Task: estimate the MACE-MPA-0 (machine-learned potential) result for the (10-10) face of Sn3SSe2 (space group P-3m1) (t_film = 7.2 Å).
Answer: surface energy γ 0.21 J m⁻²

Task: estimate the DFT (r2SCAN) result for the (110) face of ordered Mg0.75Zn0.25O (space group P4/mmm) (t_film = 8.5 Å).
Answer: electron affinity χ 1.93 eV

Q: What does DFT-PBEsol give for InGa3AsPSb2 (space group Cm) (remark: doubtful)?
A: The modulus of rigidity (Hill average) is 32.61 GPa, the E_VRH is 82.38 GPa, the VRH Poisson's ratio is 0.263, the HV (empirical estimate) is 4.923 GPa, the polycrystalline longitudinal elastic wave velocity vl is 4.359 km/s and the speed of sound (shear waves, polycrystal) is 2.470 km/s.

Q: What does PBE+D3 give for the (11-20) face of Al2AsBi (space group P3m1) (t_film = 8.6 Å) (remark: doubtful: it includes the strain energy of another functional's geometry)?
A: The surface energy γ is 0.48 J m⁻².

Q: What does DFT (LDA) give for ordered Ba0.5Ca0.5Al4 (space group Cmmm)?
A: The DOS within ~0.4 eV of EF is 0.303 states/eV per atom.

Q: What does DFT-PBEsol give for ordered Hf0.2Ti0.8N (space group I4/m)?
A: The DOS within ~0.2 eV of EF is 0.421 states/eV per atom.

Q: What does PBE+D3(BJ) give for a 2D form of Sn3S2Se4 (space group C2/m) (2L)?
A: The calculated Eg is 0.67 eV.

Q: What does SevenNet-l3i5 (machine-learned potential) give for the V_N[0] defect (3-fold site) in Al2InN3 (space group Cmc2_1) (48-atom cell, μi = μi(pure element))?
A: The formation enthalpy is 4.74 eV.

Q: What does DFT (LDA) give for the (11-20) surface of Cu2InAlSe4 (space group P-3m1) (7.9 Å film)?
A: The calculated Eg^dir is 1.615 eV.

Task: estimate the LDA (VWN) result for a 2D form of ZrNCl (space group R-3m) (2L).
Answer: hole effective mass mh* harmonically averaged over directions 1.617 m_0

Task: estimate the DFT-PBEsol result for the (0001) face of LiAg2 (space group P-3m1) (t_film = 6.8 Å) (remark: doubtful: it includes the strain energy of another functional's geometry).
Answer: surface energy γ 0.80 J m⁻²

Task: estimate the DFT-PBE result for the (110) face of ordered Zr0.5Ti0.5N (space group P4/mmm) (t_film = 8.9 Å).
Answer: average nearest-neighbor distance ⟨dNN⟩ 2.130 Å, separation of the film's two opposite outermost atomic planes 6.834 Å and minimum interatomic distance 2.010 Å

Q: What does DFT-PBEsol give for the (100) face of HfNiSi2 (space group Pmn2_1) (t_film = 7.7 Å)?
A: The average nearest-neighbor distance ⟨dNN⟩ is 2.408 Å, the separation of the film's two opposite outermost atomic planes is 6.036 Å and the minimum interatomic distance is 2.282 Å.

Q: What does DFT-PBEsol give for the (001) face of CeTe (space group Fm-3m) (t_film = 6.2 Å)?
A: The workfunction is 3.31 eV.

Q: What does DFT (LDA) give for the (101) surface of Zr2Ir (space group I4/mcm) (4.3 Å film) (remark: doubtful: it includes the strain energy of another functional's geometry)?
A: The surface energy γ is 2.20 J m⁻².

Q: What does SCAN give for ScIn2AlN4 (space group P-42m)?
A: The calculated max. energy gap near EF is 1.780 eV and the calculated E_LUMO − E_HOMO is 1.780 eV.

Q: What does DFT-PBE give for Ag3NO4 (space group P-43n)?
A: The formation energy is 0.05 eV/atom.

Q: What does LDA (VWN) give for Pd (space group Fm-3m)?
A: The DOS within ~0.2 eV of EF is 2.119 states/eV per atom and the average electron speed at the Fermi level is 2.971 10⁵ m/s.

Task: estimate the DFT-PBE result for a neutral N vacancy in rock-salt HfN (space group Fm-3m) (32-atom cell).
Answer: average outward movement of the atoms coordinating the defect site -0.009 Å and greatest distance moved by any host atom 0.028 Å

Task: estimate the MACE-MPA-0+D3(BJ) (machine-learned potential) result for Zn2InAl2GaO8 (space group Cm).
Answer: formation energy -2.25 eV/atom

Task: estimate the DFT (r2SCAN) result for the (100) face of CoNiAl2 (space group P2_1) (t_film = 4.6 Å) (remark: doubtful: it includes the strain energy of another functional's geometry).
Answer: surface energy γ 2.05 J m⁻²

Task: estimate the DFT-PBE result for a 2D form of 4H-SnS2 (space group P6_3mc) (2L).
Answer: electron affinity χ 5.58 eV
As measured, SnS2 (P-3m1) has an electron affinity of 4.16 eV (single crystal, 300 K, slight surface contamination, possible band bending, XPS and IPES).

Task: estimate the optB88-vdW result for the (10-10) face of PtNiTe2 (space group P-3m1) (t_film = 10.8 Å).
Answer: DOS within ~0.2 eV of EF 0.642 states/eV per atom

Q: What does DFT-PBEsol give for NbTiO4 (space group P4/mmm) (remark: doubtful)?
A: The DOS within ~0.4 eV of EF is 0.570 states/eV per atom and the degree of spin polarisation around EF is 76.93 %.